Calculated properties

Compound, Symmetry, Theory, Interband ε2 (0.5 eV), Interband ε2 (0.75 eV), Interband ε2 (1 eV), Interband ε2 (1.25 eV), Interband ε2 (1.5 eV), Interband ε2 (2 eV)
Ag3 F1, P21/m, r2SCAN, 8.6, 9.7, 13, 18, 12, 6.7
Cu3 La2 Pd1 Sn4, P-4m2, r2SCAN, 71, 34, 22, 20, 18, 17